Calculated properties

According to PBEsol+D3(BJ), BaMg2AuZn (space group I4mm) (remark: doubtful: it includes the strain energy of another functional's geometry) has a ΔEf of -0.32 eV/atom.
According to SevenNet-l3i5 (machine-learned potential), V4GaC3 (space group P63/mmc) has a ΔEf of -0.55 eV/atom.